P replacing Si at the Σ = 9 (221)[1-10] symmetrical tilt grain boundary in C1 (fluorite) CoSi2, 0.79 solute atoms per nm² / r2SCAN meta-GGA / shortest P-Co distance 2.16 Å / shortest P-Si distance 2.28 Å / Bader charge of the P solute -0.67 e / expansion normal to the boundary, relative to the clean one -0.01 Å